First-principles data

- bulk SnO2 (P42/mnm) in which I substitutes for 2.08 mol% of the O (dopant density 1.1×10²¹ cm⁻³), periodic neutral doping, host r2SCAN lattice, single mirror plane at the site, without spin-orbit coupling: r2SCAN meta-GGA (remark: the same calculation in HSE06 missed its lab check; another form is close in energy, and other methods may prefer it) calculated bandgap shift upon doping, measured between the host-like band edges 0.176 eV
- wurtzite gallium nitride in P63mc, N–P complex (N(i)–P(N)), charge 0, spin 1/2, about Cs symmetry, nucleus: Ga with 4 N at 1.90 to 1.94 Å and 1 P at 2.67 Å, 2.67 Å from the atom with the most spin, mean of 2 alike: DD-PBE0 on HSE06 geometries (remark: the isotropic part lacks core polarization) Fermi contact term for ⁶⁹Ga 44.9 MHz, ⁶⁹Ga anisotropic hyperfine parameter b (A∥ = a + 2b) 7.68 MHz
- Ge(100)-(2×1), with one Br on each dimer atom, etch step F(g) → F (on its neighbour Ge), with none of the surface's bonds parted (the first reaction of F• near the Ge-Ge back bond of (*Ge)2GeBr2; once the site has reacted with 1 Br2), 1.28 nm² cell: r²SCAN+rVV10 (remark: this method missed its lab check on barriers; a barrierless path may exist; another bond may react more easily; includes the strain of a crowded layer; one ligand starts as a bridge to another atom; semilocal DFT tends to lower or remove radicals' barriers; the etchant has already bound at the start; the saddle may be that of another motion) ΔE‡ relative to the initial state 0.31 eV, E_TS relative to the separated reactants -2.56 eV
- the gas-phase dissociative ionization e⁻ + TeH(hmds) → Te(hmds)⁺ + H + 2 e⁻, hmds: bis(trimethylsilyl)amido: r²SCAN-D4//ωB97X-D3(BJ) (remark: not checked against measurements) minimum energy thermochemically required for the reaction at 0 K 9.54 eV
- GeSe2 with an amorphous structure, reaction Ge-Se + H2S → Ge-SH + H-Se of one molecule with one Ge-Se bond, attack on Ge bonded to 4 Se, cleaving one 2.38 Å bond to Se that bridges 2 Ge at 81°, site chosen for low product energy: rev-vdW-DF2 on r²SCAN+rVV10 geometries (remark: the same calculation in r2SCAN+rVV10 missed its lab check on reaction energies; a learned potential made the glass) Δ_rE relative to the infinitely separated molecule and glass, negative if exoergic -0.13 eV
- hydroxylated (001) face of monoclinic-phase ZrO2 bearing 7.5 bridging OH groups per square nanometer, N atom (in C8H26HfN4; bonded to 2 C and Hf; one of 2 alike) of reacted Hf(NMe2)4 (turned into C8H26HfN4 (with H2 from the slab, on O)), adsorption density 0.93 nm⁻²: r²SCAN ΔSCF on r²SCAN+rVV10 geometries (remark: its lab check passed, but had no case like this; other products may be lower) BE(N 1s) relative to E_vac of the surface prior to adsorption (single-line experimental calibration) 402.65 eV
- normal Al-Sn bond close to the amorphous Al2O3/SnO(001) interface, 0.7 Å into the SnO from interface 1, total charge 0, reaction: Al-Sn + HF → Al-F + H-Sn: RPBE (remark: one path at one site in one model; may include a change elsewhere in the stack; not checked against measurements) relative energy of the initial state (zero: separated neutral site and HF gas molecule) 0.11 eV
- zinc-blende indium phosphide in F-43m, Pt replacing In, overall spin moment 3 μB when the defect charge is 0, 2 μB when it is -1: HISS (remark: the spin is unsure; such values missed their lab check) photon energy of vertical emission on electron capture at charge 0, if radiative 0.57 eV, vertical excitation energy from the defect level to the CBM, initial charge state -1 1.02 eV, vertical optical emission energy, defect to valence band, charge -1 before capture 0.71 eV, E_abs for hole photoemission to the valence band from q = 0 (vertical) 1.16 eV
- a-C:H with 36 at.% H (modeled as C96H54), one CO2 molecule, at one cell's bottleneck, in a ring of 23 C atoms, centred 1.52 Å from the nearest atom of the undisturbed glass, closest contact O to H 1.83 Å: r²SCAN on r²SCAN+rVV10 geometries (remark: not checked against measurements; the glass is a bond-switching model; for the intact gas, which may also react with the glass) permeation energy barrier ΔE_perm (top of the easiest pathway through the glass, with the free gas as zero) 2.38 eV, migration barrier from the lowest-energy site to the highest saddle point on the most favorable path through the glass 1.84 eV
- alpha-GeSe in Pnma, Bi on Se's site: r²SCAN+rVV10 with HSE06 band edges (remark: such peaks were too low in GaN; this method missed its lab check on levels) emission peak energy for radiative electron capture in charge state 0 0.91 eV
- step MoF5* + H* → MoF4* + HF* on Mo(110) with a preadsorbed H coverage of 10.7 nm⁻², simulation cell of 1.12 nm² in the surface plane: harmonic transition-state theory on rev-vdW-DF2 (remark: this method missed its lab check on clean surfaces' barriers; an adsorbed state may be short-lived; only an estimate, as no saddle converged; may be too fast, as any rise to the separated fragments isn't counted) log₁₀(k_1/s⁻¹), forward step, per site with θ = 1 for each adsorbed reactant, T = 200 °C -3.7, log₁₀(k_1/s⁻¹), forward step, per site with θ = 1 for each adsorbed reactant, T = 300 °C -0.5, log₁₀(k_1/s⁻¹), forward step, per site with θ = 1 for each adsorbed reactant, T = 400 °C 1.7
- the reaction Ir(Me-amd)(CO)2* → Ir(CO)2* + Me-amd* on Ir(111) precovered with 5.0 C2H5 per nm², 1.61 nm² cell, Me-amd: N,N'-dimethylacetamidinate: RPBE//rev-vdW-DF2 (remark: the barrier may be far too high, as the path may not begin at the reactant's lowest pose; the saddle has no imaginary mode on a rigid slab; the saddle is mainly another motion than the bond's breaking; the reactant is unbound in this method, so this means little) forward barrier E_a,fwd, referenced to the adsorbed reactant 2.29 eV